bare Mo(110), reaction MoO2Cl2 → MoOCl2* + O* at a full inhibitor layer of pinacolborane (bound by HBpin → BC6H12O2* + ½ H2; 2.6 per nm²), 1.54 nm² cell / rev-vdW-DF2//r2SCAN+rVV10 (remark: not checked against measurements; from a constrained structure, not a true saddle; the top may be a constrained point on the way into the layer) / ETS relative to the separated reactants 0.86 eV / increase in TS energy caused by the inhibitor, relative to the uninhibited surface, each at its best site 5.51 eV
W(110)-(2×1)-O (0.5 ML, threefold hollow sites), tetrakis(dimethylamido)hafnium adsorbed on a full inhibitor layer of butanethiol (bound by BuSH → C4H9S* + ½ H2; 5.3 per nm²), less one molecule per cell,, supercell area of 1.70 nm² / r2SCAN+rVV10 (remark: the reference layer relaxed to a lower form) / shortest H···H distance between the molecule and an inhibitor 2.18 angstrom / vertical distance of the precursor's Hf above the undisturbed layer's highest heavy atom 2.3 angstrom / net charge of the adsorbed molecule by Bader charge analysis 0.01 e